Calculated properties

Compound  Case  Functional  Remark  Tilt of the tails from the surface normal [degrees]
bare Ru(0001)  ordered monolayer of the sulfonic acid C6H6O3S (R-SO3H → RSO3* + ½ H2, R = phenyl), 3.17 molecules per nm², 1 per cell  rev-vdW-DF2  this kind of calculation missed its lab check; such tilts were far too large  3
pristine Ir(111)  ordered monolayer of the phosphonic acid C10H6F17O3P (R-PO(OH)2 → RPO3H* + ½ H2, R = 1H,1H,2H,2H-perfluorodecyl), 2.24 molecules/nm², 1 per cell  rev-vdW-DF2  this kind of calculation missed its lab check; such tilts were far too large  52
bare θ-TaN(0001), ending in Ta  ordered monolayer of the phosphonic acid C10H6F17O3P (R-PO(OH)2 → RPO3H* + ½ H2, R = 1H,1H,2H,2H-perfluorodecyl), 3.36 molecules per nm², 1 per cell  rev-vdW-DF2  this kind of calculation missed its lab check; such tilts were far too large; a packing that reacted further is lower, so the layer may not last  21
pristine Ta(110)  ordered monolayer of the phosphonic acid C18H39O3P (R-PO(OH)2 → RPO3* + H2, R = octadecyl), 4.35 molecules/nm², 1 per cell  rev-vdW-DF2  this kind of calculation missed its lab check; such tilts were far too large  37
bare Rh(111)  ordered monolayer of the alkyne C20H38 (R-C≡CH → RCC* + ½ H2, R = octadecyl), 4.02 molecules per nm², 1 per cell  rev-vdW-DF2  this kind of calculation missed its lab check; such tilts were far too large  46
bare monoclinic WO3(001)  ordered monolayer of the phosphonic acid C11H23O3P (R-PO(OH)2 → RPO3H* + H*, R = undec-10-enyl, H* on a surface anion), 1.84 molecules per nm², 1 per cell  rev-vdW-DF2  this kind of calculation missed its lab check; such tilts were far too large; protons moved, so the layer isn't quite the equation's product  69
bare rutile GeO2(110)  ordered monolayer of the alcohol C18H38O (R-OH → RO* + H*, R = octadecyl, H* on a surface anion), 2.8 molecules per nm², 1 per cell  rev-vdW-DF2  this kind of calculation missed its lab check; sensitive to the slab's thickness; such tilts were far too large  61
pristine Ag(111)  ordered monolayer of the alcohol C8H18O (R-OH → RO* + ½ H2, R = octyl), 4.63 molecules/nm², 1 per cell  rev-vdW-DF2  this kind of calculation missed its lab check; such tilts were far too large  38